Computed values

Measurements on AgGaO2 (R-3m) find a band gap of 2.38 eV (α, delafossite). When alpha-AgGaO2 [R-3m] is calculated with mBEEF, the theoretical electronic band gap is 1.0 eV.
When monoclinic TaMoV₂C₂ [Pm, monoclinic] is calculated with hybrid DFT (HSE06), the theoretical electronic band gap is 0.0 eV.
We ran DFT-PBEsol on Pt2CuIn [I4/mmm] and found that its theoretical electronic band gap is 0.0 eV.
We ran hybrid DFT (HSE06) on hexagonal MoN₂ (molybdenum dinitride) [P-6m2, hexagonal] and found that its theoretical electronic band gap is 1.3 eV.